Computed values

Cu_i in amorphous GeSe, q = 0, cell-to-cell mean by DD-PBE0 on r²SCAN geometries (remark: not checked against measurements; a learned potential made the glass; charge or spin leaves the guest in some cells) => diffusion barrier for 10 Å of travel starting at the global-minimum site 0.81 eV
single Al interstitial in amorphous sp² BN, q = +1, cell-to-cell mean by r²SCAN (remark: not checked against measurements; the glass is a bond-switching model; an electronic state is unsure; may be too low, as a lower state was found; a lower path may be missing) => diffusion barrier for 10 Å of travel starting at the global-minimum site 5.09 eV
Ru dissolved interstitially in amorphous silicon nitride SiN:H with 20% H, q = 0, cell-to-cell mean by r²SCAN+rVV10 on r²SCAN geometries (remark: not checked against measurements; the glass is a bond-switching model; a lower path may be missing; an electronic state is unsure) => diffusion barrier for 10 Å of travel starting at the global-minimum site 3.18 eV
Rh_i in amorphous Al2O3, q = +1, cell-to-cell mean by r²SCAN (remark: not checked against measurements; a learned potential made the glass; a lower path may be missing) => diffusion barrier for 10 Å of travel starting at the global-minimum site 2.85 eV
single Ru interstitial in amorphous sp² BN, q = +1, cell-to-cell mean by DD-PBE0 on r²SCAN geometries (remark: not checked against measurements; the glass is a bond-switching model; an electronic state is unsure; a saddle is unconfirmed) => diffusion barrier for 10 Å of travel starting at the global-minimum site 2.06 eV
Ir_i in amorphous HfO2, q = 0, cell-to-cell mean by DD-PBE0 on r²SCAN geometries (remark: not checked against measurements; a learned potential made the glass; a lower path may be missing) => diffusion barrier for 10 Å of travel starting at the global-minimum site 3.11 eV
an extra K atom in porous organosilicate glass (SiCOH) with two methyl groups to three Si, charge 0, mean over cells by r²SCAN (remark: not checked against measurements; the glass is a bond-switching model; charge or spin leaves the guest in some cells) => diffusion barrier for 10 Å of travel starting at the global-minimum site 0.33 eV
one additional Li atom in a densified amorphous SiO2 network, q = +1, cell-to-cell mean by r²SCAN (remark: not checked against measurements; the glass is a bond-switching model) => diffusion barrier for 10 Å of travel starting at the global-minimum site 0.78 eV
an extra Cu atom in amorphous Al2SiO5, charge 0, mean over cells by DD-PBE0 on r²SCAN geometries (remark: not checked against measurements; a learned potential made the glass; charge or spin leaves the guest in some cells; an electronic state is unsure) => diffusion barrier for 10 Å of travel starting at the global-minimum site 1.58 eV
Mg_i in amorphous Al3O3N, q = +2, cell-to-cell mean by HSE06 on r²SCAN geometries (remark: not checked against measurements; a learned potential made the glass; a lower path may be missing) => diffusion barrier for 10 Å of travel starting at the global-minimum site 2.52 eV
molybdenum interstitial in amorphous SiOCN with 11% hydrogen, q = +1, cell-to-cell mean by DD-PBE0 on r²SCAN geometries (remark: not checked against measurements; the glass is a bond-switching model; an electronic state is unsure; a lower path may be missing) => diffusion barrier for 10 Å of travel starting at the global-minimum site 2.05 eV
normal-density amorphous SiO2 prepared by bond switching with a single Cu interstitial, q = 0, cell-to-cell mean by r²SCAN (remark: not checked against measurements; the glass is a bond-switching model) => diffusion barrier for 10 Å of travel starting at the global-minimum site 0.39 eV
an extra In atom in silicon-rich hydrogenated amorphous silicon nitride (SiN:H) with 13% H, charge +1, mean over cells by r²SCAN (remark: not checked against measurements; the glass is a bond-switching model; an electronic state is unsure; a lower path may be missing) => diffusion barrier for 10 Å of travel starting at the global-minimum site 3.31 eV
Co_i in amorphous GeSe2, q = 0, cell-to-cell mean by DD-PBE0 on r²SCAN geometries (remark: not checked against measurements; a learned potential made the glass; charge or spin leaves the guest in some cells; the guest binds to a flaw of the glass in some cells; an electronic state is unsure) => diffusion barrier for 10 Å of travel starting at the global-minimum site 1.68 eV
one extra Mo atom in organosilicate glass (SiCOH) with a 1:1 methyl:Si ratio, q = +1, cell-to-cell mean by r²SCAN+rVV10 on r²SCAN geometries (remark: not checked against measurements; the glass is a bond-switching model; a saddle is unconfirmed) => diffusion barrier for 10 Å of travel starting at the global-minimum site 1.44 eV
K_i in amorphous TiO2, q = +1, cell-to-cell mean by r²SCAN (remark: not checked against measurements; a learned potential made the glass; a lower path may be missing) => diffusion barrier for 10 Å of travel starting at the global-minimum site 3.32 eV